## SrPd$_{2}$Bi$_{2}$ [P4/nmm]
r2SCAN+rVV10 results
volume-normalised absorption cross-section of a small spherical particle in water over 400–700 nm: 27 μm²/μm³
volume-normalised absorption cross-section of a small spherical particle in water over 700–1350 nm: 6.0 μm²/μm³

## Pd5Pt6Cu [Immm]
r2SCAN results
palladium 4d occupation number per atom: 9.2
band center ε_4d − E$_{F}$ of occupied Pd states: -2.82 eV
platinum 5d occupation number per atom: 9.0
band center ε_5d − E$_{F}$ of occupied Pt states: -3.16 eV
copper 3d occupation number per atom: 9.7
band center ε_3d − E$_{F}$ of occupied Cu states: -2.09 eV

## divanadium carbide (V$_{2}$C) [Pnma]
r2SCAN results
plasma frequency: 2.01 eV
rms electron group velocity at E$_{F}$: 2.49 ×10⁵ m/s
ρ·λ: 32.9 ×10⁻¹⁶ Ω m²
ħω_p,min: 1.96 eV
maximum plasma energy ħω_p: 2.04 eV
resistivity–mean free path product along the best axis: 30.7 ×10⁻¹⁶ Ω m²

## W2O3(PO4)2 [P21/m]
HSE06 results
calculated E$_{g}$ (direct): 3.86 eV
calculated band gap with SOC: 3.82 eV
calculated smallest same-k valence-to-conduction gap with SOC: 3.85 eV

## RbCuIn$_{2}$Br$_{8}$ [R$\bar{3}$]
r2SCAN+rVV10 results
m$_{h}$ (∥ ab): 12 m_0

## La$_{2}$YO$_{3}$ [P$\bar{3}$m1]
r2SCAN results
shear modulus G: 71.6 GPa
Young modulus: 182 GPa
Poisson ratio: 0.27
mass per unit volume: 7.19 g/cm^3
B: 135 GPa
A^U: 0.77

## Hf$_{2}$Co$_{12}$B$_{7}$ [P$\bar{6}$]
r2SCAN results
V/N: 9.3 A^3/atom

## C$_{4}$H$_{6}$PtS$_{6}$ [P2$_{1}$/c]
r2SCAN+SOC results
SOC-induced valence-band spin splitting: 0.00 meV
valence-band spin-splitting coefficient α: 0.00 eV Å
conduction-band spin splitting Δ$_{c}$: 0.00 meV
k-linear conduction-band spin-splitting coefficient: 0.00 eV Å